Computed values

Within r2SCAN+D3(BJ), Bi incorporated on the Te sublattice (Bi_Te) (next to 3 Ti) in trigonal TiPtTe4 (P-3m1, trigonal) (1 out of 16) is found to have a lattice parameter a of 3.935 Å, a lattice parameter c of 11.83 Å, a mean dopant–neighbour distance over the 3 closest atoms of 2.889 Å and a volume change per atom of -0.185 %.

Within r²SCAN, Pb substituting for Ir in Mo3Ir (Pm-3n) (1 in 8) is found to have a lattice parameter a of 4.991 Å, a mean dopant–neighbour distance over the 12 closest atoms of 2.854 Å and a volume change per atom of 1.460 %.

orthorhombic CaZnO2 (Pmmn, orthorhombic) was studied in GGA-PBEsol, where its lattice parameter a equals 3.166 Å, its b equals 4.639 Å, its lattice parameter c equals 6.267 Å, its crystal density equals 4.959 g/cc, its average distance from each atom to its closest neighbor equals 2.164 Å and its mean bond length at the O site for 6-fold coordination equals 2.261 Å.

Al incorporated on the Ga sublattice (Al_Ga) (site 2 of 6) in monoclinic Ga6As5Sb (Pm, monoclinic) (1 out of 24) was studied in HSE, where its lattice parameter a equals 7.057 Å, its b equals 4.074 Å, its lattice parameter c equals 9.976 Å, its mean dopant–neighbour distance over the 4 closest atoms equals 2.473 Å and its volume change per atom equals -0.004 %.

In incorporated on the Si sublattice (In_Si) in orthorhombic Fe5Al2Si (Fmmm, orthorhombic) (1 out of 4) was studied in GGA-PBEsol, where its lattice parameter a equals 5.617 Å, its b equals 5.618 Å, its lattice parameter c equals 11.28 Å, its mean dopant–neighbour distance over the 8 closest atoms equals 2.498 Å and its volume change per atom equals 2.799 %.

In substituting for Sn in CaSn2S3 (I4/mmm) (1 in 10) was studied in r²SCAN, where its lattice parameter a equals 4.072 Å, its lattice parameter c equals 17.43 Å, its mean dopant–neighbour distance over the 6 closest atoms equals 2.885 Å and its volume change per atom equals -0.617 %.

Li substituting for Be in SrBeF4 (P21/c) (1 in 8) was studied in HSE, where its lattice parameter a equals 5.478 Å, its b equals 8.293 Å, its lattice parameter c equals 8.547 Å, its mean dopant–neighbour distance over the 4 closest atoms equals 1.829 Å and its volume change per atom equals 1.554 %.

Sn substituting for Sc (site 2 of 2) in YSc4AlN6 (Pmmm) (1 in 8) was studied in r²SCAN, where its lattice parameter a equals 3.169 Å, its b equals 4.566 Å, its lattice parameter c equals 9.587 Å, its mean dopant–neighbour distance over the 6 closest atoms equals 2.216 Å and its volume change per atom equals 0.103 %.

Within r²SCAN, α-GeTe is found to have a lattice parameter a of 4.188 Å and a lattice parameter c of 11.03 Å. Experimentally, GeTe (R3m) has a = 4.19, c = 10.6 Å (rhombohedrally distorted NaCl type).

Within HSE, Hg incorporated on the Cd sublattice (Hg_Cd) in orthorhombic Cu2CdGeS4 (x_Hg = 25%) is found to have a lattice parameter a of 7.737 Å, a b of 6.593 Å, a lattice parameter c of 6.327 Å, a mean dopant–neighbour distance over the 4 closest atoms of 2.563 Å and a volume change per atom of 0.116 %.

Within r²SCAN, As substituting for Ge (4-fold site) in ZrCuGe2 (P4/nmm) (1 in 16) is found to have a lattice parameter a of 3.773 Å, a lattice parameter c of 9.265 Å, a mean dopant–neighbour distance over the 4 closest atoms of 2.472 Å and a volume change per atom of -0.029 %.

monoclinic ordered Sn0.25Ge0.75Se0.5Te0.5 (Cm, monoclinic) was studied in GGA-PBEsol, where its lattice parameter a equals 7.126 Å, its b equals 4.109 Å, its lattice parameter c equals 13.94 Å, its crystal density equals 6.191 g/cc, its average distance from each atom to its closest neighbor equals 2.801 Å and its mean bond length at the Se site for 6-fold coordination equals 2.873 Å.

Within r2SCAN+D3(BJ), trigonal Cu2PtC6N8H6 (P-3m1, trigonal) is found to have a lattice parameter a of 7.721 Å and a lattice parameter c of 5.735 Å.

Cu substituting for Li in LiIrSn4 (Fmmm) (1 in 4) was studied in r²SCAN, where its lattice parameter a equals 9.356 Å, its b equals 9.363 Å, its lattice parameter c equals 11.35 Å, its mean dopant–neighbour distance over the 10 closest atoms equals 2.888 Å and its volume change per atom equals -0.597 %.

Nb incorporated on the Ru sublattice (Nb_Ru) in tetragonal ordered Ba0.5Sr0.5RuO3 (I-42m, tetragonal) (1 out of 6) was studied in r²SCAN, where its lattice parameter a equals 5.630 Å, its lattice parameter c equals 8.010 Å, its mean dopant–neighbour distance over the 6 closest atoms equals 1.980 Å and its volume change per atom equals 0.978 %.

P incorporated on the C sublattice (P_C) (next to 3 Mo and 3 Nb) in hexagonal Nb2Mo2AlC3 (P63/mmc, hexagonal) (x_P = 16.7%) was studied in r²SCAN, where its lattice parameter a equals 3.106 Å, its lattice parameter c equals 24.80 Å, its mean dopant–neighbour distance over the 6 closest atoms equals 2.577 Å and its volume change per atom equals 3.825 %.

MnPt3O6 (Cmmm) was studied in r²SCAN (remark: not the ground state), where its lattice parameter a equals 7.142 Å, its b equals 10.02 Å and its lattice parameter c equals 3.187 Å.

Within r²SCAN, HfV8W3 (P3m1) is found to have a lattice parameter a of 4.995 Å and a lattice parameter c of 8.071 Å.

Fe substituting for Al (next to 6 Al, 3 Co, 4 Rh and 1 Ru) in RuRh2Co2Al5 (Cm) (1 in 15) was studied in r²SCAN, where its lattice parameter a equals 12.40 Å, its b equals 4.135 Å, its lattice parameter c equals 5.077 Å, its mean dopant–neighbour distance over the 14 closest atoms equals 2.703 Å and its volume change per atom equals 0.453 %.

Sb incorporated on the Te sublattice (Sb_Te) in trigonal HfSTe (P-3m1, trigonal) (1 out of 8) was studied in r2SCAN+D3(BJ), where its lattice parameter a equals 3.754 Å, its lattice parameter c equals 12.83 Å, its mean dopant–neighbour distance over the 3 closest atoms equals 2.874 Å and its volume change per atom equals -0.325 %.

Within r²SCAN, cubic UPdCu4 (F-43m, cubic) is found to have a lattice parameter a of 6.975 Å.

Mo incorporated on the Nb sublattice (Mo_Nb) (site 3 of 3) in monoclinic Nb3WV2C6 (Pm, monoclinic) (1 out of 6) was studied in r²SCAN, where its lattice parameter a equals 5.341 Å, its b equals 3.085 Å, its lattice parameter c equals 7.502 Å, its mean dopant–neighbour distance over the 6 closest atoms equals 2.210 Å and its volume change per atom equals -0.518 %.

Na incorporated on the Nb sublattice (Na_Nb) in trigonal Nb2C (P-3m1, trigonal) (1 out of 18) was studied in r²SCAN, where its lattice parameter a equals 3.141 Å, its lattice parameter c equals 4.985 Å, its mean dopant–neighbour distance over the 3 closest atoms equals 2.379 Å and its volume change per atom equals 0.626 %.

Within r²SCAN, tetragonal RbBe4As3 (P4/mmm, tetragonal) is found to have a lattice parameter a of 3.782 Å and a lattice parameter c of 10.07 Å.